Simulation summary

crystal & symmetry & theory & remark & formation energy per atom [eV/atom] \\
\hline
CdAl$_{4}$Sb$_{4}$S & R3m, rhombohedral & PBEsol & - & -0.24 \\
SrPtZn & P$\bar{6}$m2, hexagonal & vdW-DF-C09 & - & -0.66 \\
ZnSnBi2 & R3m & PBEsol & - & 0.11 \\
Pt$_{3}$B & P6$_{3}$22, hexagonal & SCAN & - & -0.18 \\
HgCd$_{4}$STe$_{4}$ & R3m, rhombohedral & r2SCAN & - & -0.51 \\
Hg$_{3}$MgSSe$_{3}$ & Pm, monoclinic & PET-OMat-S (machine-learned potential) & - & -0.45 \\
TiPb$_{2}$O$_{6}$ & P$\bar{3}$1m, trigonal & PBEsol & - & -1.48 \\
YCo$_{2}$Ag & P4/mmm, tetragonal & r2SCAN & doubtful: it relaxed to a cell whose proportions differ from the given one's by over 8% & 0.19 \\
Ti$_{4}$NiAg & P4/mmm, tetragonal & PET-OMat-S (machine-learned potential) & - & -0.19 \\
AlAsGeSe & P3m1, trigonal & rSCAN & doubtful: it includes the strain energy of another functional's geometry & -0.48 \\
Ti$_{2}$MoCu & P4/mmm, tetragonal & rev-vdW-DF2 & - & -0.15 \\
MoRu2IrAl2 & I4mm & r²SCAN+SOC & - & -0.62 \\
Ag2MnSbS4 & I-42m & LDA & doubtful: it includes the strain energy of another functional's geometry & -0.15 \\
GaAlNP & P3m1 & SevenNet-l3i5 (machine-learned potential) & - & -0.52 \\
Li$_{2}$Ga$_{2}$Se$_{3}$Te & C2, monoclinic & LAK & doubtful: it includes the strain energy of another functional's geometry & -0.97 \\
RbNa$_{2}$BN$_{2}$ & I4/mmm, tetragonal & MS1 & - & -0.54 \\
RbMgBi & P4/nmm, tetragonal & TPSS & - & -0.48 \\
AgCu$_{2}$Pt & Ama2, orthorhombic & HSE06 & doubtful: it includes the strain energy of another functional's geometry & -0.05 \\
PtPdAgIn & Pmmm, orthorhombic & r2SCAN & - & -0.40 \\
Rb$_{3}$AuI$_{2}$ & I4/mmm, tetragonal & r²SCAN+D3(BJ) & - & -1.34 \\
SiTe (silicon monotelluride) & Cmc2$_{1}$, orthorhombic & RPA@r²SCAN & - & -0.04 \\
FeNiO$_{3}$ & R$\bar{3}$, rhombohedral & LDA & doubtful: it includes the strain energy of another functional's geometry & -1.34 \\
HfTiGeSi$_{3}$ & C2, monoclinic & PBEsol & - & -0.58 \\
PdNiGe$_{2}$ & Pmc2$_{1}$, orthorhombic & PBEsol & - & -0.43 \\
SrK$_{2}$SiS$_{3}$Se & P1, triclinic & HSE06 & - & -1.41 \\
TaZrVN$_{3}$ & P3, trigonal & MS2 & doubtful: it includes the strain energy of another functional's geometry & -1.23 \\
MoCr$_{2}$Al & Fm$\bar{3}$m, cubic & PET-OMat-S (machine-learned potential) & - & -0.05 \\
CsLi$_{2}$TaS$_{4}$ & I$\bar{4}$2m, tetragonal & HSE06 & - & -1.30 \\
LaLiBi$_{2}$ & P4/nmm, tetragonal & HSE06 & - & -0.90 \\
K$_{4}$H$_{2}$O$_{2}$BrCl & Pm, monoclinic & PBEsol & - & -1.59 \\
MoV$_{2}$S$_{4}$Se$_{2}$ & P$\bar{3}$m1, trigonal & r²SCAN+rVV10 & doubtful & -0.91 \\
TaW2Nb & F-43m & PBEsol & - & -0.08 \\